Calculated properties

crystal & system & method & remark & electronic spin-state splitting E$_{quartet}$ − E$_{doublet}$ [eV] \\
\hline
gaseous CoH(cod)⁺ & doublet, rearranged, cation of: (1,5-cyclooctadiene)hydridocobalt & B2GP-PLYP-D3(BJ)//ωB97X-D3(BJ) & a ground state's spin is unsure & 0.28 \\
gaseous Co(OAc)3⁺ & doublet, cation of: tris(acetato)cobalt & r²SCAN-D4//ωB97X-D3(BJ) & - & 1.28 \\
gaseous Fe(dmbd)(CO)3⁺ & doublet, cation of: tricarbonyl(2,3-dimethylbutadiene)iron & B2GP-PLYP-D3(BJ)//ωB97X-D3(BJ) & - & 1.31 \\